Computed values

PW91 predicts that Heusler InCu₂Sc (#225) has an average DOS within approximately ±0.2 eV of the Fermi level of 0.382 states/eV per atom and an average band velocity magnitude at EF of 6.029 10⁵ m/s.